{"formula": "Ba2TiVS6", "sg": "P-3m1", "xc": "GGA-PBE", "volumetric mass density [g/cc]": 4.161, "average nearest-neighbor distance [Å]": 2.589, "a-axis lattice constant [Å]": 6.787, "c lattice constant [Å]": 5.661, "average nearest-neighbor distance around Ti (CN = 6) [Å]": 2.428, "average nearest-neighbor distance around V (CN = 6) [Å]": 2.383}